First-principles data

crystal & symmetry & method & highest polar longitudinal frequency [cm-1] \\
\hline
Y2Cu2O5 & Pna21 & r2SCAN and HSE06 & 647 \\
TmVO3 & Pnma & r2SCAN+U and HSE06 & 750 \\
Ba3S2Se & Immm & r2SCAN and r2SCAN+rVV10 & 242 \\
SrHI (strontium hydride iodide) & P4/nmm & r2SCAN and r2SCAN+rVV10 & 1001 \\
SrV4O9 & P4/n & PBEsol+U & 1061 \\
Sc2(CN2)3 (scandium carbodiimide) & C2/m & r2SCAN & 2265 \\
LiAg3O2 & Ibam & r2SCAN & 533 \\
AgP2Se6Tm & P-31c & r2SCAN and r2SCAN+rVV10 & 454 \\
ordered Mg0.5Zn0.5SnAs2 & I-4 & r2SCAN and r2SCAN+rVV10 & 319 \\
ordered Mg0.5Zn0.5Se & Pmc21 & r2SCAN and r2SCAN+rVV10 & 336 \\
CaSc2HfS6 & R3 & r2SCAN & 389 \\
BaSiO3 (barium metasilicate) & P212121 & r2SCAN & 1080 \\
F5NiY & C2/c & r2SCAN+U and HSE06 & 639 \\
AlH8N4Rb & P4/n & r2SCAN and r2SCAN+rVV10 & 3551 \\
InAlO3 & P63/mmc & r2SCAN & 780 \\
La5Nb2O12 & C2/m & r2SCAN and HSE06 & 712 \\
Na2ZnSiO4 & Pc & r2SCAN & 988 \\
UO2(IO3)2 (uranyl(VI) iodate) & P21/c & r2SCAN & 962 \\
spinel tricobalt tetraselenide & Fd-3m & r2SCAN and HSE06 & 294 \\
BaBe2O7Si2 & Pmn21 & r2SCAN & 1097 \\
Cs2I6O18Zr & R-3 & r2SCAN & 836 \\
Ga7S10 & R32 & r2SCAN & 418 \\
Cd2UO5 & C2/c & r2SCAN & 734 \\
Bi2S3 (bismuth sulphide) & R-3m & r2SCAN and r2SCAN+rVV10 & 264 \\
trirutile Al2O6Te & - & r2SCAN & 861 \\
Y2(CO3)3 (diyttrium tricarbonate) & I213 & r2SCAN & 1592 \\
AgBa2FO2 & R-3m & r2SCAN & 585 \\
AgBa4F10 & R-3m & PBEsol+U & 448 \\
Bi2CaO4 & C2/m & r2SCAN and r2SCAN+rVV10 & 575 \\
Co2CuO8P2 & P-1 & r2SCAN+U and HSE06 & 1169 \\
NaMnSb & P4/nmm & r2SCAN and HSE06 & 214 \\
BaN8Si6 & Imm2 & r2SCAN & 1191 \\